DFT results

| crystal | symmetry | system | method | remark | result |
|---|---|---|---|---|---|
| Nb$_{6}$AlSiC$_{4}$ | P$\bar{6}$m2 | boron incorporated on the carbon sublattice (site 2 of 2), 1-in-16 replacement | DFT-PBE | doubtful: it includes the strain energy of another functional's geometry | substitution energy -0.07 eV |
| Pt2Mo-type VNi$_{2}$(0 0 1) slab | Immm | thickness t = 7.5 Å | DFT-PBEsol | - | work function 5.02 eV |
| HfZr2N3 | I4/mmm | (110) surface, 6.9 Å film | DFT-PBE | - | mean distance to the nearest neighbour 2.213 Å; distance between the film's outermost nuclei 4.782 Å; shortest distance between two atoms 2.142 Å |
| PdAuSn$_{8}$(0 1 0) slab | C222 | thickness t = 17.4 Å | DFT (LDA) | doubtful | density of states within about 0.2 eV of the Fermi level 0.454 states/eV per atom |
| HAlO$_{2}$(0 0 1) slab | Pa$\bar{3}$ | thickness t = 11.9 Å | DFT-PBEsol | - | distance between the film's outermost nuclei 10.93 Å; shortest distance between two atoms 1.015 Å |
| AgGaBr$_{4}$ | C2/m | two-dimensional (2D) nanosheet, 1 layer thick | PBE+D3 | - | ionization energy 6.03 eV |
| InBi | - | film, in (100) orientation,, ≈12-Å-thick layer | DFT-PBE | - | work function 4.02 eV |
| MgCdSe$_{2}$(11$\bar{2}$0) slab | R3m | thickness t = 4.3 Å | hybrid DFT (HSE06) | - | ionization energy 6.69 eV |